First-principles data

bare silicon (111) surface, 2×2 adatom–rest-atom reconstruction, etch step CF3I(g) → CF3 (on 1 Si) + I (on 1 Si) (CF3I breaking its C-I bond), A = 1.54 nm² per surface cell by rev-vdW-DF2//r2SCAN+rVV10 (remark: not checked against measurements) -> activation barrier (from the adsorbed state) 0.28 eV, transition-state energy (relative to the separated reactants) -0.28 eV, reverse barrier 2.62 eV
otherwise H-covered Ge(001) with a (2×1) reconstruction, reaction Ga(CH3)2* + H* → GaCH3* + CH4(g) (elimination from an adsorbed fragment; the group's CH3 leaves with the other site's H) at the two atoms of one dimer (Ge-Ga(CH3)2 and Ge-H), lateral cell area of 2.56 nm² by HSE06-D3(BJ)//r2SCAN+rVV10 (remark: not checked against measurements) -> activation barrier 1.80 eV, reverse barrier (from the adsorbed products) 1.30 eV